Computed values

When monoclinic BAl₂N₃ (space group Cc, #9) (+2% biaxial strain in the (100) plane) is calculated with r2SCAN, the calculated band gap is 3.52 eV.
When orthorhombic ordered Mg₀.₅Zn₀.₅O (space group Pmn2₁, #31) (+1.6% biaxial strain in the (001) plane) is calculated with PBEsol on HSE06 bands with spin–orbit coupling, the electron mobility at 300 K (mean over directions) is 233.6 cm²/(V s), the electron mobility at 300 K (in the strained plane, on average) is 247.3 cm²/(V s) and the electron mobility at 300 K (normal to the strained plane) is 206.3 cm²/(V s).